Simulation summary

Na₂CaCl₄ [#65]
functional: PBEsol
E_form: -2.11 eV atom⁻¹

Ba2Mg2Se3S [Pmm2]
functional: r2SCAN
E_form: -1.95 eV atom⁻¹